DFT results

Formula & Case & Functional & Remark & Result \\
\hline
gaseous BMe2(O2CH) & name: (formato)dimethylborane & ωB97M-V without VV10//ωB97X-D3(BJ) & - & μ 1.67 D \\
OH-terminated amorphous TiO₂ (4.1 OH nm⁻²) & reaction [C4H9S]* + MoO2Cl2 → Cl* + [C4H9S]MoO2Cl at a full inhibitor layer of butanethiol (bound by BuSH + OH* → C4H9S* + H2O; 2.7 per nm²), 1.46 nm² cell, gas at 10 Pa & transition-state theory on HSE06-D3(BJ)//r²SCAN+rVV10 & not checked against measurements; in the adsorbed product the ligand only bridges to the surface; one patch of a glass that a learned potential made; with estimated vibrations & E_A (Arrhenius) for volatile product desorption at 400 °C 1.61 eV; log10 of the rate coefficient for desorption of the gaseous product in s⁻¹ at 400 °C 7.5 \\
amorphous In-Ga oxide (In:Ga = 3:1) & In atom (bonded to 6 O; 3.73 Å from the defect) at interstitial H (charge +1; as a hydroxyl; nearest metals In at 2.4 Å, Ga at 2.6 Å, In at 2.7 Å, In at 2.9 Å and Ga at 3.2 Å) & r2SCAN & not checked against measurements; a learned potential made the glass; without the cell's charged background, about 0.2 eV higher per unit of positive charge; with the core hole its sign may differ & initial-state contribution to the In 1s binding energy shift from the average over In atoms in the defect-free film 0.20 eV; initial-state contribution to the In 1s binding energy shift, referenced to the same atom with no defect present 0.08 eV \\
m-HfO₂ & Ca_Hf, net spin 0 μB at charge 0 and 1 μB at charge -1, in a metastable form at charge -1 & HSE06 & one charge is never the lowest (negative U); the carrier changes its orbital on the way; one vibration describes it poorly; the host also self-traps holes; such barriers missed their lab check, and real ones can be far lower & hole capture barrier E_b (classical, CCD, initial charge state q = -1) 0.79 eV \\